According to PBEsol, C at the Cu(111)/α-quartz SiO2(0001) coincidence interface with O-terminated SiO2 (solute coverage 1 atom per 0.66 nm², 4:1 coincidence cell, 0° rotation, SiO2 strained 2.8% and 2.8%) (remark: the same calculation in r2SCAN missed its lab check; an idealized interface, with no sites tried inside the SiO2; a lower, rearranged form isn't counted; the fracture surfaces are metastable; the conductor would break within itself first; the bare oxygen-rich face may have a lower form) has a change in ideal work of separation per segregant atom, Rice-Wang thermodynamic model, segregant on the Cu fracture surface (negative if embrittling) of -0.61 eV.
At the r2SCAN+rVV10 level, one Kr atom in hydrogenated amorphous carbon (a-C:H, 36 at.% H, C96H54 cell) (at the diffusion bottleneck of one model cell, within a ring of 21 carbon atoms, centred 1.72 Å from the nearest atom of the undistorted glass, with a closest contact of 2.11 Å between Kr and H) (remark: not checked against measurements; the glass is a bond-switching model) shows an overall permeation barrier along the optimal minimum-energy path (MEP) through the glass, referenced to the isolated gas species of 2.85 eV, a percolation barrier for diffusion through the glass, measured from the deepest site of 2.31 eV and a ZPE correction to the activation energy of permeation of 0.02 eV.
According to r2SCAN, the tantalum interstitial in 4H-SiC in P63mc, No. 186 (4H polytype, charge +1, atom: Si with 3 C at 1.76 to 1.92 Å and 1 Ta at 2.26 Å, 2.3 Å from the defect) has a QTAIM atomic charge of Si in the ground state of 2.31 e.
At the transition-state theory on rev-vdW-DF2//r2SCAN+rVV10 level, the reaction O-H* + Mo(C6H6)2 → O-Mo(C6H6)(C6H6·H)* on methylated a-SiO2 representing SiOCH, with surface densities of 2.8 nm⁻² for Si-CH3 and 1.4 nm⁻² for OH (1.45 nm² supercell, gas pressure 10 Pa) (remark: this method missed its lab check on sticking probabilities; a lower path may exist; a structure isn't fully relaxed; one patch of a glass that a learned potential made; the slab may have a lower form) shows a log10(forward TOF / s⁻¹) at 250 °C, without the back reaction of -7.9.
At the r2SCAN level, hydrogen atom occupying an interstitial hole at the (111) twin grain boundary in MnP-type NiSi (lowest-energy site, one solute atom per 1.14 nm²) shows a shortest H-Ni distance from the solute of 1.65 angstrom, a net Bader charge of the H solute of -0.19 e and a Voronoi volume VV of solute H of 9.3 Å3.
According to HSE06 on r2SCAN geometries, an O atom (bonded to 3 In and 1 Zn; 3.76 Å from the defect) at interstitial H (charge -1; as H on metal; nearest metals In at 1.9 Å, In at 2.1 Å, In at 2.9 Å, In at 3.0 Å and Zn at 3.4 Å) in amorphous In-Ga-Zn-O (In:Ga:Zn = 4:1:1) (remark: such values missed their lab check; a learned potential made the glass; usually not the lowest form at this charge; the sign means little, as η is near 1) has a ¹⁷O C_Q of 1.71 MHz.
According to rev-vdW-DF2, SiOC(CH3)(CHC(CH3)(O)) adsorption on Co/Si-terminated CoSi(100) (remark: some starts fell apart, so it may be short-lived) has a r(O–Si) within the adsorbate of 1.73 angstrom.
At the r2SCAN level, the C11b WSi2 (411) twin boundary (remark: not checked against measurements) shows an excess energy of the grain boundary per unit area of 2.009 J m⁻² and a V_exc per unit area of 0.22 angstrom.
According to DD-r2SCAN, F on O's site next to W on Hf's site in HfZrO4 in Pc (an ordered alloy, in its lowest form at each charge) (remark: the supercell may bias an open shell's anisotropy; not checked against measurements) has a minimum principal component of the elastic dipole tensor for q = 0 (positive = expansive) of 2.8 eV, a second-largest principal component of the elastic dipole tensor for charge state 0 (positive if the defect expands the lattice) of 4.8 eV and a highest principal component of the elastic dipole tensor, P_max (charge state 0, positive for expansion of the host) of 7.1 eV.
According to HSE06//r2SCAN+rVV10, the removal of one surface atom as H2O(g) on initially bare amorphous HfO2 surface at an adsorbed HF coverage of 5.0 nm⁻² (1.20 nm² slab cell) (remark: not checked against measurements; a rebuilt layer, which a real surface needn't reach; an upper bound; one patch of a glass that a learned potential made) has a ΔE_removal at the most favorable site found, with any ligands drawn from the surface of 1.40 eV.
According to r2SCAN, Mo in Im-3m, No. 229 (shear plane (110), shear direction [1-11], remaining stresses zero) has a strain energy at 1.4% shear strain of 1.3 meV/atom, a strain energy at 3.5% shear strain of 8.1 meV/atom, a strain energy at 7% shear strain of 32.4 meV/atom, a strain energy at 10.5% shear strain of 70.5 meV/atom, a strain energy at 14% shear strain of 119.2 meV/atom and a strain energy at 17.5% shear strain of 174.1 meV/atom.
According to r2SCAN, antipolar orthorhombic (Pbca) HfO2 doped with 6.25 cat.% Fe, charge-compensated by oxygen vacancies on 1.56% of the O sites (fully relaxed Hf30Fe2O63 supercell, one special quasi-random structure) (remark: not checked against measurements) has a calculated Eg (counting any defect levels) of 1.98 eV.
At the r2SCAN+rVV10 with PBEsol's Born charges and ε∞ level, perovskite-phase SrHfO3 with 1 gallium and 1 tantalum co-substituted for hafnium in every 8 formula units (lowest arrangement found, stress-free, space group P-1, pseudocubic axes a ≤ b ≤ c, single domain at 0 K and fixed strain) (remark: this method missed its lab check) shows a smallest eigenvalue of the static dielectric tensor of 26.0, an intermediate principal value of the static permittivity tensor of 29.0 and a static relative permittivity εr (maximum principal value) of 37.9.
According to harmonic transition-state theory on rev-vdW-DF2, surface dissociation of adsorbed N2 to 2 adsorbed N atoms on the silicon-terminated (10-12) facet of TaSi2 (remark: this method missed its lab check on barriers) has a decadic logarithm of the forward rate coefficient in s⁻¹ at 200 °C of 2.3, a decadic logarithm of the forward rate coefficient in s⁻¹ at 300 °C of 3.9, a decadic logarithm of the forward rate coefficient in s⁻¹ at 400 °C of 5.1 and a base-10 logarithm of the reactive sticking coefficient at 300 °C of -8.5.
At the B2GP-PLYP-D3(BJ)//ωB97X-D3(BJ) level, gaseous HfCl4(NMe3) (name: tetrachloro(trimethylamine)hafnium) (remark: not checked against measurements) shows a first vertical ionization energy of 10.68 eV, an IE_ad (cation made up of loosely associated fragments) of 8.59 eV, a vertical electron affinity of 0.15 eV, an adiabatic electron affinity EA_ad of 0.52 eV and a VDE (anion) of 1.29 eV.
According to PBEsol on HSE06 geometries, an oxygen interstitial in A-type La2O3 (charge +1, spin 1/2, about Ci symmetry, nucleus: O with 1 O at 1.32 Å and 3 La at 2.55 to 2.60 Å, part of the defect and with the most spin, mean of 2 alike) (remark: this charge is never the stable one) has a ¹⁷O Fermi contact term of -15.4 MHz, a ¹⁷O anisotropic hfi parameter (A∥ − a)/2 of -56.8 MHz and a spin-up minus spin-down electron count in the atom's Voronoi cell of 0.329 electrons.
At the transition-state theory on optB88-vdW//r2SCAN+rVV10 level, the reaction MoF6 → MoF5* + F* at a full inhibitor layer of 3-hexyne (bound by hexyne → C6H9* + ½ H2; 2.8 per nm²), less one molecule per cell, on bare TiN(100) (1.78 nm² cell, gas at 10 Pa) (remark: not checked against measurements; an unconfirmed saddle; its electronic state is in doubt; with estimated vibrations) shows a log₁₀ of the net reaction rate per surface site (s⁻¹) at 250 °C, side reactions ignored of 4.2, a log₁₀ of the net reaction rate per surface site (s⁻¹) at 400 °C, side reactions ignored of 4.1 and a log₁₀ of the net reaction rate per surface site (s⁻¹) at 550 °C, side reactions ignored of 4.1.
According to harmonic transition-state theory on r2SCAN+rVV10//rev-vdW-DF2, the surface reaction C2H4_ads → CH2CH_ads + H_ads on Ir(111) with 3.9 × 10¹⁴ cm⁻² of preadsorbed CH3C (slab cell with a surface area of 1.03 nm²) (remark: the same calculation in rev-vdW-DF2 missed its lab check on clean surfaces' barriers; any barrier to entering the layer is left out) has a log10 of the reactive sticking probability at 300 °C, assuming no blocking by the layer of 0.0.
According to PBEsol with a finer k-mesh on r2SCAN+rVV10 geometries, a capacitor at V = 0 (film: wurtzite AlN (0001), both electrodes: VN (111) with V termination) (8 cation monolayers, single-domain state, abrupt contacts to rs-VN strained onto the film) (remark: the same calculation in HSE06 missed its lab check; the electrode is strained by up to 5.6%; an electrode reconstructed) has a Φn (P pointing away from the interface) of 1.29 eV, a conduction-band offset from the electrode Fermi level (P toward the interface) of 2.51 eV, a hole barrier height for polarization directed away from the interface of 2.97 eV and a hole barrier height for polarization directed toward the interface of 1.75 eV.
According to r2SCAN-D4/SMD//B3LYP-D4, the aqueous cleavage of the Hf-O bond of HfF3-OSi(OH)3 (a cluster model of a silicate of Hf) by acid hydrolysis with H3O⁺ (3 additional explicit water molecules, 1 M etchant, hydrolysis) (remark: this method missed its lab check; the metal has fewer neighbors than in many solids, so may react far more easily than its film; the metal may hold too few waters; ωB97M-V's barriers on metals are below measured ones; forms with a further bridge, which can be much lower, were left out) has an activation free energy at 25 °C (largest rise from the reactants or any earlier minimum) of 31.8 kJ/mol and a per-bond log10 TST rate (rate in s⁻¹) for 1 M etchant at T = 25 °C of 7.2.
At the rev-vdW-DF2 level, substitutional O at a site 0.3 Å below the Ru(10-11) surface (O moves off-site on relaxation) (remark: metastable, as the impurity lies lower away from the site) shows a h_O above the clean-surface top atomic plane of 0.82 angstrom, an off-site relaxation distance of oxygen of 2.28 angstrom, a shortest d(O–Ru) of 2.00 angstrom, a net charge on oxygen (Bader partitioning) of -0.87 e and a max. host atom displacement of 0.13 angstrom.
According to r2SCAN+rVV10, the reaction B-N + NH3 → B-NH2 + H-N of one molecule with one B-N bond in a-SiBCN containing 8 at.% H (Si28B24N54C8H10 cell) (at one 1.44 Å bond picked as typical, with the attacked B bonded to 2 N and 1 C, and the leaving N to 2 B and 1 Si at angles of 98° and 129° to the bond, at the transition state) (remark: the glass is a bond-switching model; the attacked bond doesn't fully break) has an imaginary-mode wavenumber with the rest of the host held rigid of 1565 cm⁻¹, a distance between the attacked B and the leaving N of 1.62 angstrom, a B–N distance (attacked atom to the molecule's N) of 1.53 angstrom, a N(molecule)–H(transferred) distance of 1.34 angstrom and a distance between the leaving-group nitrogen and the transferring hydrogen of 1.31 angstrom.
According to r2SCAN + Boltzmann transport with a constant mean free path, Ga1 Lu1 Pd1 in Pnma, No. 62 (r2SCAN-relaxed structure, b < a < c) (remark: this method missed its lab check; a component's sign depends on the scattering that is assumed; may not be converged; the bands' parts of the mean Hall coefficient nearly cancel, so unequal scattering could change even its sign; so anisotropic that a polycrystal's value can lie far from the mean) has an ordinary Hall coefficient R0 at 295 K in a weak field parallel to a (negative for electron-like carriers) of 0.788 ×10⁻¹⁰ m³/C, a low-field Hall coefficient R0 for H ∥ b at T = 295 K of -0.102 ×10⁻¹⁰ m³/C, a normal Hall coefficient at 295 K in a weak magnetic field parallel to c (negative for n-type conduction) of -0.352 ×10⁻¹⁰ m³/C and a direction-averaged initial slope dρ_H/dB of the ordinary Hall resistivity at 295 K (negative if electron-like) of 0.111 ×10⁻¹⁰ m³/C.
At the scalar-relativistic r2SCAN level, an isolated neutral Br–La atom pair (lowest electronic state identified) shows an E_HOMO at R = 0.3 Å of -3.88 eV, an E_HOMO at R = 0.35 Å of -3.26 eV, an E_HOMO at R = 0.4 Å of -3.00 eV, an E_HOMO at R = 0.45 Å of -3.15 eV, an E_HOMO at R = 0.5 Å of -4.25 eV and an E_HOMO at R = 0.6 Å of -3.10 eV.